DFT results

When layered RhLiO2(10-14) (top layer RhLiO2, then RhLiO2) is calculated with DFT (r2SCAN), the O surface-atom displacement along the outward normal, referenced to the slab center is -0.04 angstrom, the Rh surface-atom displacement along the outward normal, referenced to the slab center is 0.01 angstrom and the Li surface-atom displacement along the outward normal, referenced to the slab center is -0.05 angstrom.
We ran r2SCAN+rVV10 with HSE06 band edges on substitutional Y on the Ge site (YGe) in rhombohedral germanium telluride (remark: further charges may be stable) and found that its (+1/0) defect level above the top of the valence band is 0.72 eV and its donor ionization energy (+1/0) is 0.00 eV.
When the (10-10) surface of CaZnSn in P63/mmc (ending in half a plane of Ca over ZnSn) is calculated with DFT (r2SCAN), the surface energy γ is 1.01 J m-2.
We ran r2SCAN+rVV10 with HSE06 band edges on Ca on Mo's site in 2H-MoS2 in P63/mmc (in the growth that favours it most) (remark: further charges may be stable) and found that its defect formation energy of the 0 charge state for E_F at the valence band edge is 4.99 eV, its defect formation energy of the -1 charge state for E_F at the valence band edge is 5.26 eV and its defect formation energy of the -2 charge state for E_F at the valence band edge is 6.00 eV.